Computed values

r²SCAN predicts that fluorine interstitial (F_i) in amorphous Ga-Zn oxide with Ga:Zn = 1:2 (charge -1, as a fluoride ion, with F bonded to Zn at 2.06 Å, Zn at 2.12 Å, Zn at 2.12 Å) (remark: a learned potential made the glass) has a highest harmonic wavenumber of the defect's atoms, with the host held of 341 cm-1 and a Bader charge of that F of -0.80 e.